Simulation summary

ωB97X-D3(BJ) run on gaseous MoOCl2⁻, doublet, anion of: dichlorooxomolybdenum finished: harmonic frequency ω_1 (of 6 modes, lowest first) = 93 cm^-1, harmonic frequency ω_2 (of 6 modes, lowest first) = 140 cm^-1, harmonic frequency ω_3 (of 6 modes, lowest first) = 189 cm^-1, harmonic frequency ω_4 (of 6 modes, lowest first) = 324 cm^-1, harmonic frequency ω_5 (of 6 modes, lowest first) = 376 cm^-1, harmonic frequency ω_6 (of 6 modes, lowest first) = 1060 cm^-1
optB88-vdW//rev-vdW-DF2 run on H(ads) on Rh(111) with 1.9 C5H4Et(ads) per nm² already present, supercell area of 1.57 nm² (remark: the same calculation in rev-vdW-DF2 missed its lab check on clean surfaces; the clean surface's cell may differ in width) finished: coverage-induced change in adsorption energy from the clean surface (positive if weaker) = 0.03 eV
r2SCAN+rVV10 run on hydrogen-terminated Si(111) surface with one H atom bonded to each topmost Si, reaction Si-H* + InMe3 → Si-InMe2* + CH4 (ligand exchange on a hydrogen-ended surface), cell area 1.15 nm² (remark: its k-points omit Γ, so the gap may be too wide) finished: post-reaction slab LUMO (vs. vacuum, any volatile product removed) = -3.39 eV
scalar-relativistic r2SCAN run on single gas-phase pair of neutral Y and Ta atoms, lowest unrestricted SCF solution located finished: ⟨S²⟩ value at R = 0.35 Å = 6.00, ⟨S²⟩ value at R = 0.4 Å = 0.00, ⟨S²⟩ value at R = 0.45 Å = 0.00, ⟨S²⟩ value at R = 0.5 Å = 0.00, ⟨S²⟩ value at R = 0.6 Å = 0.00, ⟨S²⟩ value at R = 0.7 Å = 0.00